DFT results

Compound  Symmetry  Method  V/N [Å³/atom]
ScMg8Pt6  R-3, rhombohedral  DFT (r2SCAN)  19